{"formula": "a single Cu adatom on monolayer WSe2 under 1.5% of biaxial tension", "xc": "transition-state theory on r²SCAN+rVV10", "remark": "this method missed its lab check on barriers", "per-path rate constant for hopping in the lowest-barrier direction at 25 °C [s⁻¹]": 1.5e+08, "per-path rate constant for hopping in the lowest-barrier direction at 100 °C [s⁻¹]": 1.3e+09, "per-path rate constant for hopping in the lowest-barrier direction at 250 °C [s⁻¹]": 1.4e+10, "per-path rate constant for hopping in the lowest-barrier direction at 400 °C [s⁻¹]": 5.2e+10}
{"formula": "Re_2 cluster supported on a WS₂ monolayer", "case": "most favorable adsorption geometry found, cluster unreacted with the surface", "xc": "PBEsol", "remark": "the same calculation in r2SCAN+rVV10 missed its lab check; the intact adatom is only metastable; rests on an intact structure that is metastable against reacting with the surface", "cluster binding energy per atom vs. separated adatoms on the surface (positive = bound) [eV]": 1.60, "ΔE for detaching one adatom to infinite separation on the surface [eV]": 3.20}
{"formula": "amorphous Ta₄₈Si₁₂C₄₀ (a-Ta₄₈Si₁₂C₄₀)", "case": "prepared by the melt-quenching technique", "xc": "PBEsol", "remark": "some light atoms bonded to each other; a learned potential made the glass", "typical Si–Si nearest-neighbor distance [Å]": 2.94, "typical Si–C distance (closest C to each Si) [Å]": 1.99, "typical Si–Ta distance (closest Ta to each Si) [Å]": 2.56, "typical C–C nearest-neighbor distance [Å]": 2.75, "typical C–Ta distance (closest Ta to each C) [Å]": 2.13, "typical Ta–Ta nearest-neighbor distance [Å]": 2.88}
{"formula": "the reaction N2H4* → 2 NH2* on Mo(110) precovered with 2.7 N(CH3)2 per nm²", "case": "1.12 nm² cell", "xc": "rev-vdW-DF2", "remark": "not checked against measurements", "reaction energy with each species adsorbed separately [eV]": -2.96}
{"formula": "beta-silicon nitride", "case": "magnesium atom occupying a silicon lattice site complexed with a boron atom occupying a silicon lattice site, ground-state structure at each charge state q", "xc": "HSE06", "remark": "the supercell may bias an open shell's anisotropy; not checked against measurements", "formation energy relative to the unstrained crystal at -1.5% hydrostatic volume strain, defect charge 0 [meV]": 104, "formation energy relative to the unstrained crystal at +1.5% hydrostatic volume strain, defect charge 0 [meV]": -123, "formation enthalpy change of the defect in charge state 0 with -2% equibiaxial strain in the (001) plane [meV]": 518, "formation enthalpy change of the defect in charge state 0 with +2% equibiaxial strain in the (001) plane [meV]": -759, "strain-induced shift in formation energy for the lowest-energy defect orientation, uniaxial stress along [100], -1% strain, q = 0 [meV]": 16, "strain-induced shift in formation energy for the lowest-energy defect orientation, uniaxial stress along [100], +1% strain, q = 0 [meV]": -148}
{"formula": "AlHCl₂* dissociating to AlHCl* + Cl* on Al/Cu-terminated θ-CuAl₂(101)", "xc": "optB88-vdW//rev-vdW-DF2", "remark": "the same calculation in rev-vdW-DF2 missed its lab check", "forward barrier E_a,fwd, referenced to the adsorbed reactant [eV]": 0.10, "apparent activation energy relative to the gas-phase reactant [eV]": -1.33}
{"formula": "free-standing (101) slab of tetragonal (P42/nmc) HfO₂ with 6 cation layers", "case": "indexed on a 3.6 × 3.6 × 5.2 Å cell, with 2 H2O taken up on each face, doped with 2 Al for Hf and 1 O vacancy per 45 Å² cell, dopants in the second cation layer at the face with the lower vacuum level before doping", "xc": "r²SCAN on r²SCAN+rVV10 geometries", "remark": "the same calculation in r2SCAN+rVV10 missed its lab check; includes the doped film's leaving its phase", "segregation energy relative to the film center (negative = favorable) [eV per Al]": -0.096}
{"formula": "a Si dangling bond (backed by three Si) near the interface of HfO2 on Si(001)", "case": "0.7 Å into the Si from interface 2, the lower (001) face of Si against HfO2, total charge 0, reaction: Si-H + NH3 → Si-NH2 + H2", "xc": "r2SCAN", "remark": "one path at one site in one model; an end point may not be fully relaxed; the products have a lower arrangement; not checked against measurements", "ΔE_rxn [eV]": 0.01}
{"formula": "amorphous In-Ga oxide (In:Ga = 2:1)", "case": "O atom (neighbours Ga at 1.91 Å (which has 4 O), Ga at 1.98 Å (5 O), In at 2.27 Å (6 O), In at 2.40 Å (3 O); 2.51 Å from the defect) at an O vacancy with one H 2.6 Å away (charge -1; as H on metal; the missing O was bonded to 2 In and 1 Ga; the metals nearest to the vacant site are In at 1.4 Å, In at 1.9 Å, Ga at 2.2 Å, In at 3.4 Å and In at 3.4 Å)", "xc": "r²SCAN ΔSCF", "remark": "not checked against measurements; a learned potential made the glass; metals trap two of the electrons, and in HSE06 such forms are almost never as stable as charge +1; without the cell's charged background, about 0.2 eV higher per unit of positive charge", "O 1s XPS binding energy shift vs. the mean over O atoms in the defect-free film [eV]": 0.30}
{"formula": "Zn atom occupying an Ru site in amorphous Ru₃₇Ta₃₇N₂₆", "case": "mean value over the sites sampled", "xc": "r2SCAN", "remark": "a learned potential made the glass", "atoms-in-molecules (AIM) charge on Zn [e]": -0.03, "atoms-in-molecules (AIM) volume of Zn [Å^3]": 13.2, "magnetic moment of Zn [μ_B]": 0, "nearest-neighbour distance from Zn [Å]": 2.60}
{"formula": "initially bare tetragonal SrTiO3(001), TiO2-ended, after replacing 14.9 O per nm² by S", "case": "1.21 nm² supercell", "xc": "rev-vdW-DF2//r²SCAN+rVV10", "remark": "a rebuilt layer, which a real surface needn't reach", "surface-modification-induced change in vacuum level relative to the electrostatic potential at the slab center [eV]": 1.10}
{"formula": "otherwise clean Si(001)-2×1, with one P atom just under the site", "case": "reaction SiH2Cl* → SiH2* + Cl* (decomposition of an adsorbed fragment; the group's Cl moves to a surface Si atom that is three or more bonds from its site, and its Si atom bonds to a surface Si atom that is two bonds from its site) at the two atoms of one dimer (Si-SiH2Cl and Si-Cl), 2.36 nm² cell", "xc": "rev-vdW-DF2//r²SCAN+rVV10", "remark": "not checked against measurements; the reference surface relaxed to a lower form", "ΔE_rxn [eV]": -0.86}
{"formula": "(001)-oriented SnF₄ surface", "case": "reaction Sn* + 4 F* + 4 SiI4(g) → Sn vacancy + SnI4(g) + 4 SiFI3(g) at a top Sn atom (originally bonded to 6 F), 1.65 nm² supercell", "xc": "RPBE//r²SCAN+rVV10", "remark": "r2SCAN+rVV10 missed its lab check on which materials etch", "total reaction energy per atom removed [eV]": -2.89}
{"formula": "monoclinic hafnium oxide", "case": "niobium atom occupying a hafnium lattice site complexed with a fluorine atom occupying an oxygen lattice site, charge +1, spin 1/2, on the O site with 3 Hf at a mean 2.08 Å, about C1 symmetry, nucleus: Nb with 6 O at 1.99 to 2.21 Å and 1 F at 2.22 Å, part of the defect and with the most spin", "xc": "PBEsol on HSE06 geometries", "remark": "transition-metal guests' couplings missed their lab check; much of the isotropic part may be the PAW potential's error; the PAW potential put a test molecule's isotropic part far off; the orbital term is left out, and may be large", "A_iso(⁹³Nb) [MHz]": -162}
{"formula": "La₂Si₂O₇ (amorphous)", "case": "reaction La-O + NH3 → La-NH2 + H-O of one molecule with one La-O bond, lowest obtained in a survey of bonds of the same type", "xc": "r²SCAN+rVV10", "remark": "this method missed its lab check on reaction energies; a learned potential made the glass; the search is unsure in glasses with a metal; the attacked bond doesn't fully break", "reaction energy ΔE referenced to the isolated molecule and the bare glass, negative if favorable [eV]": -0.49}
{"formula": "gaseous SiMe(OMe)2", "case": "name: dimethoxo(methyl)silicon", "xc": "G0W0@ωB97X-D3(BJ)//ωB97X-D3(BJ)", "remark": "not checked against measurements", "binding energy of occupied level 1, counted from the highest, with levels of like energy grouped [eV]": 7.7, "binding energy of occupied level 2, counted from the highest, with levels of like energy grouped [eV]": 10.7, "binding energy of occupied level 3, counted from the highest, with levels of like energy grouped [eV]": 11.4, "binding energy of occupied level 4, counted from the highest, with levels of like energy grouped [eV]": 11.5, "binding energy of occupied level 5, counted from the highest, with levels of like energy grouped [eV]": 11.7, "binding energy of occupied level 6, counted from the highest, with levels of like energy grouped [eV]": 11.7}
{"formula": "product complex of the gas-phase ligand exchange BBr3 + Al(N(CH3)2)3 → BBr2N(CH3)2 + Al(N(CH3)2)2Br", "case": "in the singlet electronic state", "xc": "PBE0-D3(BJ)//ωB97X-D3(BJ)", "remark": "not checked against measurements", "ΔH_298 with respect to the isolated reactants [kJ mol⁻¹]": -311.7}
{"formula": "cubic boron arsenide", "case": "silicon atom occupying a boron lattice site complexed with an arsenic-on-boron antisite defect, ground-state structure at each charge state q", "xc": "HSE06", "remark": "not checked against measurements", "lowest eigenvalue of the elastic dipole tensor in charge state 0 (positive for lattice expansion) [eV]": 20.0, "middle principal value of the elastic dipole tensor P_ij at q = 0 (positive = expands the crystal) [eV]": 28.9, "maximum eigenvalue of the elastic dipole tensor P_ij for q = 0 (positive = expansive) [eV]": 33.0}
{"formula": "reaction Si(CH3)(N(CH3)2)* → N(CH3)2* + SiCH3* on W(110)", "xc": "harmonic transition-state theory on r²SCAN+rVV10//rev-vdW-DF2", "remark": "the same calculation in rev-vdW-DF2 missed its lab check on barriers", "log10 of the forward rate coefficient in s⁻¹ at 200 °C": 5.8, "log10 of the forward rate coefficient in s⁻¹ at 300 °C": 7.2, "log10 of the forward rate coefficient in s⁻¹ at 400 °C": 8.1, "log10 k_b (s⁻¹ per site, unit coverages) at 300 °C": 0.3}
{"formula": "zinc-blende gallium arsenide", "case": "vacancy on the gallium sublattice complexed with a silicon atom occupying an arsenic lattice site, charge -1, spin 1/2, about Cs symmetry, nucleus: Ga with 4 As at 2.45 to 2.48 Å, 6.04 Å from the atom with the most spin, mean of 2 alike", "xc": "HSE06", "remark": "this charge is never the stable one; the isotropic part lacks core polarization", "principal value of A(⁶⁹Ga) closest to zero [MHz]": 58.6, "intermediate-magnitude principal value of the ⁶⁹Ga hyperfine tensor [MHz]": 59.3, "gallium-69 hyperfine parameter along the principal axis of strongest coupling [MHz]": 72.4}
{"formula": "rhombohedral lanthanum aluminate", "sg": "R3̄c", "case": "vacancy on the oxygen sublattice complexed with a magnesium atom occupying an aluminum lattice site, charge +1, atom: O with 1 Al at 1.83 Å, 1 Mg at 1.90 Å and 4 La at 2.51 to 2.86 Å, 1.9 Å from the defect", "xc": "PBEsol ΔSCF on r²SCAN geometries", "remark": "such values missed their lab check", "O 1s core-electron binding energy shift (ΔCEBE) relative to the pristine lattice [eV]": -0.09}
{"formula": "InGaZnO₄ (IGZO)", "sg": "P2/m", "case": "lithium atom occupying a zinc lattice site complexed with an aluminum atom occupying a zinc lattice site, Ga and Zn ordered in rows, charge +1, spin 1/2, about C1 symmetry, nucleus: Ga with 4 O at 1.84 to 1.89 Å, 2.63 Å from the atom with the most spin", "xc": "r²SCAN on HSE06 geometries", "remark": "the isotropic part lacks core polarization; in a test radical the isotropic part was over 25% off the all-electron value", "gallium-69 contact hyperfine constant [MHz]": -41.5, "dipolar hyperfine coupling T(⁶⁹Ga) (A∥ = A_iso + 2T) [MHz]": -0.68}
{"formula": "bare rutile TiO2(110)", "case": "ordered monolayer of the carboxylic acid C7H5F9O2 (R-COOH → RCOO* + H*, R = 1H,1H,2H,2H-perfluorohexyl, H* on a surface anion), 2.09 molecules per nm², 2 per cell", "xc": "rev-vdW-DF2", "remark": "this kind of calculation missed its lab check; sensitive to the slab's thickness; such tilts were far too large", "mean polar angle of the tail axes w.r.t. the surface normal [degrees]": 74}
{"formula": "amorphous In-Ga oxide (In:Ga = 1:2)", "case": "Ga atom (bonded to 4 O; 2.64 Å from the defect) at interstitial H (charge -1; as H on metal; nearest metals In at 1.8 Å, In at 1.9 Å, Ga at 2.6 Å, Ga at 3.0 Å and Ga at 3.1 Å)", "xc": "r2SCAN", "remark": "not checked against measurements; a learned potential made the glass; usually not the lowest form at this charge; includes a lasting rearrangement of the glass; without the cell's charged background, about 0.2 eV higher per unit of positive charge; with the core hole its sign may differ", "initial-state Ga 1s core-level shift (CLS) from the mean Ga binding energy in the defect-free film [eV]": 0.10, "initial-state Ga 1s core-level shift (CLS) from the same atom's binding energy in the pristine structure [eV]": -0.08}
{"formula": "wurtzite AlN", "sg": "P63mc", "case": "C on N's site next to Li on Al's site, charge -2, spin 1/2, about C3v symmetry, nucleus: N with 3 Al at 1.82 to 1.83 Å and 1 Li at 1.99 Å, 3.33 Å from the atom with the most spin, mean of 3 alike", "xc": "HSE06", "¹⁴N principal hyperfine coupling constant (smallest in magnitude) [MHz]": 2.02, "principal component of A(¹⁴N) with the second-largest magnitude [MHz]": 2.03, "principal ¹⁴N hyperfine coupling constant of largest magnitude [MHz]": 4.97, "core-polarization contribution to the ¹⁴N isotropic hyperfine coupling constant [MHz]": -0.82}
{"formula": "SiO₂ (amorphous, surface OH: 4.1 nm⁻²)", "case": "band of the O-H stretch of weakly hydrogen-bonded OH bonded to Si (one mode per cell) at the reacting site before the step O-H* + O-Ru(C5H5)* → (O)2Ru* + CpH (earlier: RuCp2 binds at O-H and loses Cp as CpH), 1.5 nm² surface cell", "xc": "PBEsol", "remark": "such values missed their lab check in r2SCAN+rVV10; one small patch, and a learned potential made the glass", "ω_harm [cm-1]": 3616}
{"formula": "RhCl₃* → RhCl₂* + Cl* on Rh(111) precovered with 9.9 CO/nm²", "case": "supercell area of 1.01 nm²", "xc": "rev-vdW-DF2", "remark": "this method missed its lab check on clean surfaces' barriers", "forward barrier E_a,fwd, referenced to the adsorbed reactant [eV]": 0.56, "apparent activation energy relative to the gas-phase reactant [eV]": -1.38}
{"formula": "ZnO with 25% cation-site Be doping in the layered-hexagonal (h-BN-type) phase, layers held planar", "case": "film constrained in plane to the (0001) net of the wurtzite phase, equibiaxial strain -1%, alloy modeled by one Zn₃₆Be₁₂O₄₈ SQS", "xc": "LDA", "remark": "not checked against measurements", "relative energy (wurtzite film = 0) [meV per formula unit]": 288.2}
{"formula": "the reaction Ir(C2H4)2(Cp)* → Ir(cyclo[CCHCHCHCH])(C2H4)2* + H* on Ir(211) precovered with 7.7 NH per nm²", "case": "1.82 nm² cell", "xc": "r²SCAN+rVV10//rev-vdW-DF2", "remark": "the same calculation in rev-vdW-DF2 missed its lab check on clean surfaces' barriers; an adsorbate's ring lies on the surface, and has nearly left its metal", "forward barrier E_a,fwd, referenced to the adsorbed reactant [eV]": 1.13}
{"formula": "SiH3(NMe2) adsorbed on fluorinated MgO(111), with 13.1 bridging F per nm²", "case": "coverage 1.09 per nm², intact", "xc": "rev-vdW-DF2//r²SCAN+rVV10", "remark": "not checked against measurements", "adsorbate binding energy E_b (more negative = stronger binding) [eV]": -0.32}
{"formula": "Si diffusion along the coincidence interface of Ir(111) with Si-terminated 3C-SiC(111)", "case": "commensurate 4:3 interface supercell, rotated 30°, SiC strained 1.9%/1.9%", "xc": "PBEsol", "remark": "the same calculation in r2SCAN missed its lab check; an idealized interface", "total activation energy for diffusion along [1̄01] [eV]": 3.55, "total activation energy for diffusion along [12̄1] [eV]": 3.55, "minimum activation energy over directions, referenced to bulk diffusion [eV]": -0.06, "activation energy in the easiest direction minus the bulk value, plus the segregation energy [eV]": -0.54}
{"formula": "Ta-terminated (0001) face of θ-TaN", "case": "ordered monolayer of the thiol C18H38S (R-SH → RS* + ½ H2, R = octadecyl), 3.84 molecules/nm², 2 per cell", "xc": "optB88-vdW on rev-vdW-DF2 geometries", "remark": "not checked against measurements; the uncoated surface has a lower, rebuilt form", "reaction energy per molecule relative to the uncoated surface and gas-phase molecules (negative = favorable) [eV]": -4.95}